## wurtzite aluminum nitride, (Y_{Al} + Ga_{Al}) complex, charge +1, spin 1/2, about C1 symmetry, nucleus: N with 4 Al at 1.85 to 1.91 Å, 2.79 Å from the atom with the most spin
HSE results
principal component of A(¹⁴N) with the smallest absolute value: -0.89 MHz
intermediate-magnitude principal value of the ¹⁴N hyperfine tensor: -0.91 MHz
largest-magnitude principal value of the ¹⁴N hyperfine tensor: 10.4 MHz
core spin-polarisation contribution to the ¹⁴N Fermi contact term: -3.64 MHz